First-principles data

With MACE-MPA-0 (machine-learned potential), we obtain for Fe₂Pt₃PdNi₂ [Pmm2, #25] (-2.4% [001] uniaxial strain) a V/N of 13.7 Å^3/atom.
Calculations on ScYN2 [R-3m] with DFT (r2SCAN) yield a V/N of 13.1 Å^3/atom.
Calculations on Zr₂AgNi [P4/mmm, #123] with WC yield a heat of formation of -0.21 eV atom⁻¹.
With DFT (PBEsol), we obtain for Pt₇Rh₃ [P3m1, #156] (remark: doubtful) a net spin moment of 0.05 μ_B/atom.